transition-state theory on HSE06-D3(BJ)//r2SCAN+rVV10 run on a-HfO2 (6.7 OH/nm²), reaction O-H* + Hf(MeCp)2Me(OMe) → O-Hf(MeCp)2Me* + MeOH (Hf(MeCp)2Me(OMe) = methoxo(methyl)bis(methylcyclopentadienyl)hafnium), 1.19 nm² cell, gas at 10 Pa (remark: r2SCAN+rVV10 missed its lab check on sticking probabilities; a lower path may exist; one patch of a glass that a learned potential made) finished: log10 of the net rate per site in s⁻¹ at 150 °C, for this reaction in the absence of competing ones = -1.4, log10 of the net rate per site in s⁻¹ at 250 °C, for this reaction in the absence of competing ones = 1.4, log10 of the net rate per site in s⁻¹ at 350 °C, for this reaction in the absence of competing ones = 2.0, log10 of the net rate per site in s⁻¹ at 450 °C, for this reaction in the absence of competing ones = 1.2
transition-state theory on rev-vdW-DF2//r2SCAN+rVV10 run on clean Co(0001) surface, dicarbonyl(methylcyclopentadienyl)(nitrosyl)molybdenum adsorbed, 0.84 nm² cell, gas at 10 Pa (remark: this method missed its lab check on desorption) finished: log10(equilibrium coverage) of the molecularly adsorbed species at 250 °C, as a fraction of sites and with reactions neglected = 0.0
rev-vdW-DF2 run on the reaction CC(O)O* → CCO* + O* on Cu(111) finished: d(C–O) at the transition state for the bond being cleaved = 1.79 angstrom, ν‡ (magnitude of the imaginary frequency, fixed slab) = 399 1/cm, net charge on the adsorbate at the saddle point (Bader partitioning) = -1.31 e, change in forward activation energy on including zero-point energy = -0.04 eV
r2SCAN ΔSCF on r2SCAN+rVV10 geometries run on bare MgO(100), surface Mg atom (bonded to 5 O, and to F of the adsorbate; level with the adsorbate-free surface's top heavy atom) beside reacted F2 (split into 2 × F (on Mg)), coverage 0.71 per nm² (remark: its lab check passed, but had no case like this; other products may be lower) finished: Mg 2p3/2 BE shift from the substrate signal = 1.07 eV, Mg 2p3/2 initial-state shift vs. the substrate line = 0.71 eV, relaxation contribution to the Mg 2p3/2 chemical shift with respect to the substrate peak = 0.36 eV
ωB97M-V//r2SCAN+rVV10 run on a-Ta2O5 (4.7 OH/nm²), reaction O-H* + MoO2Cl2 → O-MoOCl2(OH)* at a full inhibitor layer of acetic acid (bound by AcOH + OH* → C2H3O2* + H2O; 3.9 per nm²), less one molecule per cell,, 1.27 nm² cell (remark: not checked against measurements; from a constrained structure, not a true saddle; one patch of a glass that a learned potential made; the slab has a lower form) finished: transition-state energy relative to the separated reactants = -0.08 eV, ETS − EIS, with the adsorbed state as initial state (IS) = 1.73 eV, ΔETS = ETS(with inhibitor) − ETS(without inhibitor), best site on each surface = 1.28 eV
LAK ΔSCF on r2SCAN geometries run on amorphous ternary oxide containing gallium and zinc in a mole ratio of 1 to 1, O atom (of a hydroxyl; neighbours Ga at 1.90 Å (which has 3 O), Ga at 2.02 Å (5 O); H at 0.976 Å; 0.98 Å from the defect) at an O vacancy holding two H (charge +2; as one H on metal and a hydroxyl; the missing O was bonded to 2 Ga and 2 Zn; nearest metals Ga at 1.8 Å, Zn at 2.6 Å, Zn at 2.9 Å, Ga at 3.0 Å and Zn at 3.1 Å) (remark: a learned potential made the glass; without the cell's charged background, about 0.2 eV higher per unit of positive charge) finished: O 1s BE shift vs. mean O BE of the defect-free film = 1.60 eV
ωB97M-V/C-PCM//B3LYP-D4 run on the aqueous cleavage of the In-O bond of [In(OH)3-OSi(OH)3]⁻ (a cluster model of a silicate of In) by HCl, 3 further explicit waters, etchant at 1 mol/L, its parts already together, a path on which the metal first binds the new group (remark: this method missed its lab check; includes the metal's uptake of water; the metal may hold too few waters; forms with a further bridge, which can be much lower, were left out) finished: ΔGPC relative to isolated reactants (T = 25 °C) = -78.2 kJ mol⁻¹
DFT (PBEsol) run on Hf0.5Zr0.5O2:Ti (Pca2₁, Ti on 6.25% of cation sites), (001) film at +1% biaxial strain, one quasi-random Hf15Zr15Ti2O64 cell, single domain, axis 1 the long one and 3 along the polarization as counted from fluorite (remark: not checked against measurements) finished: clamped-film piezoelectric coefficient d33,f along the film normal = -6.17 pm/V
ωB97M-V/SMD//B3LYP-D4 with 12 explicit outer waters run on aqueous half-reaction [Ti(OH)(H2O)5]³⁺ + e⁻ ⇌ [Ti(OH)(H2O)5]²⁺ (remark: the method's mean absolute error on like measurements is 0.19 V) finished: standard electrode potential vs SHE = 0.47 V
optB88-vdW//r2SCAN+rVV10 run on a-TiO2 (4.1 OH/nm²), reaction HfCl4 → HfCl3* + Cl*, 1.46 nm² cell (remark: not checked against measurements; one patch of a glass that a learned potential made; other bonds change too) finished: ΔE, separated reactants → adsorbed products = -1.56 eV
rev-vdW-DF2 run on HCO adsorbed on F-precovered Mo(110) with 7.1 F atoms per nm², 1.12 nm² cell (remark: the layer rearranges into a higher form than its reference, and a lower one may exist) finished: nearest-neighbour C_ads–Mo_surf distance = 2.18 angstrom, nearest-neighbour O_ads–Mo_surf distance = 2.10 angstrom, r(C–H) within the adsorbate = 1.10 angstrom, r(C–O) within the adsorbate = 1.40 angstrom
DD-PBE0 + transition-state theory with r2SCAN prefactors run on H_i defect in amorphous Ga-Zn oxide, cation ratio Ga:Zn = 1:2, 156-atom sample no. 1 (remark: a learned potential made the glass; the activation energy is too high, to judge by measurements) finished: log10 D_eff [cm²/s] (T = 100 °C, EF = CBM, trapping at q = -1) = -24.9, log10 D_eff [cm²/s] (T = 200 °C, EF = CBM, trapping at q = -1) = -19.7, log10 D_eff [cm²/s] (T = 300 °C, EF = CBM, trapping at q = -1) = -16.3, log10 D_eff [cm²/s] (T = 400 °C, EF = CBM, trapping at q = -1) = -13.9